Simulation summary

Within r²SCAN, diffusion of the pair of substitutional Ag and a vacancy on Si sites along the (112)[1-10] symmetric tilt grain boundary in C11b WSi2 (remark: not checked against measurements) is found to have a segregation energy of the defect from the WSi2 lattice interior (negative = trapped at the boundary) of -2.46 eV.